Simulation summary

compound	space group	system	theory	remark	result
SiO2 (amorphous, surface OH: 4.1 nm⁻²)	-	band of the symmetric C-H stretch of CH3 bonded to N (2 modes per cell) at the reacting site after the step O-H* + O-Hf(NEtMe)3* → (O)2Hf(NEtMe)2* + HNEtMe (earlier: Hf(NEtMe)4 binds at O-H and loses NEtMe as HNEtMe), in-plane cell area of 1.5 nm²	r2SCAN+rVV10	such values missed their lab check in r2SCAN+rVV10; one small patch, and a learned potential made the glass; the product may have lower forms	harmonic band position averaged over modes with intensities as weights 2961 cm-1; Morse estimate of the anharmonic vibrational wave number 2827 cm-1; harmonic frequency of the deuterated isotopologue (D replacing H) 2124 cm-1
otherwise hydrogen-saturated 2×1 silicon (001) surface	-	band of the Ge-Si stretch of SiH3 bonded to Ge (one mode per cell) at the reacting site after the step SiH3CH3(g) → SiH3* + CH3* (at neighbouring atoms of two dimers in one row (bare Ge and bare Ge)), in-plane cell area of 2.4 nm²	r2SCAN+rVV10	the product may have lower forms	ν̃_harm 350 cm-1; harmonic frequency of the deuterated isotopologue (D replacing H) 338 cm-1
(0001)-oriented β-Si3N4 with 6.0 NH2 and 6.0 NH surface species per nm²	-	loss peak (mostly the antisymmetric N-H stretch of weakly hydrogen-bonded NH2 bonded to Si) in the infrared difference spectrum (after less before, reacting groups only, field normal to the surface, 20 cm-1 line width) of the step N-H* + MoF6 → N-MoF5* + HF, in-plane cell area of 1.5 nm²	r2SCAN+rVV10	such values missed their lab check in r2SCAN+rVV10; the product may have lower forms	ν̃_harm 3600 cm-1
hydroxylated α-Al2O3(0001) with a bridging OH density of 15.3 nm⁻²	-	band of the O-H stretch of hydrogen-bonded OH bonded to two Al (the lower in wavenumber of 2 such; one mode per cell) at the reacting site after the step O-H* + Hf(OMe)4 → O-Hf(OMe)3* + MeOH, in-plane cell area of 1.4 nm²	r2SCAN+rVV10	such values missed their lab check in r2SCAN+rVV10; the product may have lower forms	ν̃_harm 3289 cm-1; harmonic frequency of the deuterated isotopologue (D replacing H) 2400 cm-1
4H-carborundum	P6_3mc, No. 186	defect pair of antisite carbon on the silicon sublattice and a carbon interstitial (C_Si–C_i), 4H polytype, charge +2, Cs symmetry, local vibrational mode: the 3rd highest of 5	r²SCAN	-	ν_harm 1138 cm-1; harmonic vibrational frequency with carbon-13 substituted for both of the defect's carbon-12 atoms 1114 cm-1
HfO2(-111) (monoclinic, hydroxylated, terminal OH 2.3/nm², bridging OH 2.3/nm²)	-	band of the bend of OH bonded to two Hf (the highest in wavenumber of 4 such; one mode per cell) at the reacting site before the step (O)2HfCl2* + H2O → (O)2HfCl(OH)* + HCl (earlier: HfCl4 binds at O-H and loses Cl as HCl, then the grafted group loses Cl as HCl to another O-H), in-plane cell area of 1.3 nm²	rev-vdW-DF2	such values missed their lab check in r2SCAN+rVV10	ν̃_harm 1048 cm-1
(2×1)-reconstructed Si0.25Ge0.75(001) surface terminated with hydrogen except at the reaction site	-	band of the antisymmetric deformation of SiH3 bonded to Si (4 modes per cell) at the reacting site after the step Si2H6(g) → SiH3* + SiH3* (at the two atoms of one dimer (bare Si and bare Si)), in-plane cell area of 2.5 nm²	r2SCAN+rVV10	the product may have lower forms	harmonic band position averaged over modes with intensities as weights 935 cm-1; harmonic frequency of the deuterated isotopologue (D replacing H) 670 cm-1
monoclinic zirconium oxide	-	defect pair of aluminum at the zirconium position and a hydrogen interstitial defect (Al_Zr–H_i), charge -2, C1 symmetry, local vibrational mode: the highest of 3	PBEsol at r2SCAN's lattice	-	harmonic frequency calculated in the 72-atom host supercell with one k-point 1426 cm-1
otherwise hydrogen-covered germanium (110) face	-	band of the twist of SiH2 bonded to C and Ge (mixed with the rock of CH3 bonded to Si; one mode per cell) at the reacting site after the step SiH3CH3(g) → SiH2CH3* + H* (at two bonded surface atoms (bare Ge and bare Ge)), in-plane cell area of 1.4 nm²	r2SCAN+rVV10	the product may have lower forms	ν̃_harm 599 cm-1; harmonic frequency of the deuterated isotopologue (D replacing H) 429 cm-1
hexagonal gallium mononitride	-	defect pair of aluminum at the gallium position and a hydrogen interstitial defect (Al_Ga–H_i), charge -1, Cs symmetry, local vibrational mode: the 3rd highest of 6	PBEsol at r2SCAN's lattice	-	ν_harm 1223 cm-1
zinc blende cadmium(II) telluride	-	hydrogen interstitial defect (H_i), charge +1, C3v symmetry, local vibrational mode: the 2nd highest of 2, a bend or wag of H across its bond to Te, 2-fold degenerate	HSE06 at r2SCAN's lattice	-	harmonic frequency calculated in the 64-atom host supercell with one k-point 319 cm-1
β-Ga2O3	C2/m	In on Ga's site next to interstitial H, charge +1, at a 6-fold site of Ga, C1 symmetry, local vibrational mode: the 3rd highest of 3, a bend or wag of H across its bond to O	r²SCAN	may lie within the host's longitudinal optical band	ν_harm 839 cm-1; harmonic frequency calculated in the 80-atom host supercell with one k-point 848 cm-1; ¹⁸O-labelled mode wavenumber in the harmonic approximation (label replacing one ¹⁶O at 1.00 Å from the H of the defect) 834 cm-1